Simulation summary

At the GLLB-SC level, ordered MgS₀.₂₅Se₀.₂₅Te₀.₅ [No. 44] shows a calculated band gap of 2.61 eV.
At the PBEsol0 level, HfMg₂O₆Si [No. 146] shows a calculated band gap of 7.25 eV.
According to HSE06@PBE, BiLi₂NbO₆ [No. 146] ((0001) in-plane biaxial strain of -1%) has a calculated band gap of 2.98 eV.
According to PBE, Co2Ni2CuPd [P3m1] (-1% uniaxial strain along [0001]) has a calculated band gap of 0.00 eV.
At the HSE06@PBE level, SnSi2 [I-4m2] (-1.5% biaxial strain in the (001) plane) (remark: doubtful: the step to a band edge, which was taken from another method's bands, may not hold here) shows a calculated band gap of 0.79 eV.
According to LDA, Cs₂F₆FeTl [No. 225] has a calculated band gap of 0.70 eV.
At the HSE06@PBE level, In8GeSiO16 [P-1] (at 6 GPa) shows a calculated band gap of 2.88 eV.
At the AM05 level, As₂Ga₃P [No. 156] shows a calculated band gap of 1.07 eV.
At the r²SCAN+D3(BJ) level, ordered In₀.₅Ga₀.₅P₀.₅Sb₀.₅ [No. 156] ((0001) in-plane biaxial strain of -0.5%) shows a calculated band gap of 0.42 eV.
At the HSE06@PBE level, CdZnS2 [R3m] (-0.5% biaxial strain in the (10-10) plane) shows a calculated band gap of 2.39 eV.
At the GW (G0W0@PBE) level, GeSiO4 [Cmmm] (at 8 GPa) shows a calculated band gap of 5.57 eV.
According to WC, MoSeTe [No. 164] has a calculated band gap of 0.27 eV.
According to revPBE, a two-dimensional crystal of In₂S₄Zn has a calculated band gap of 0.00 eV.
Measurements on AlNi (CsCl structure, Pm-3m) find a band gap of 0 eV (metallic, no gap). According to AM05, AlNi [R-3m] has a calculated band gap of 0.00 eV.
According to PBEsol, MnS₄Ta [No. 187] (at 0.5 GPa) has a calculated band gap of 0.00 eV.
According to PBE, ZrTi2VSi4 [Pmmm] (+4.5% shear strain between [100] and [010]) has a calculated band gap of 0.00 eV.
According to r²SCANh, AsLi₃ [No. 139] (in the unit cell of Li₃Sb) has a calculated band gap of 1.86 eV.
Experiment gives unstrained SZn (8H, P63mc) a band gap of 3.83 eV. At the HSE06@PBE level, 8H-SZn ((0001) in-plane biaxial strain of -1.2%) shows a calculated band gap of 3.37 eV.
According to AM05, Bi₃Sb [No. 8] has a calculated band gap of 0.00 eV.
In experiments on GaN (P63mc), the band gap is 3.5 eV (bulk). According to GW (G0W0@PBEsol), wurtzite GaN has a calculated band gap of 3.16 eV.
According to PBEsol, Al₂BGaN₄ [No. 156] has a calculated band gap of 3.23 eV.
At the LDA level, Zn6SeTe5 [Cmmm] shows a calculated band gap of 0.00 eV.
At the HSE06 level, LaTiSbO6 [P312] shows a calculated band gap of 4.42 eV.
According to HSE03, a two-dimensional crystal of HgPbSe₂ (in-plane strain: +0.75%, biaxial) has a calculated band gap of 0.82 eV.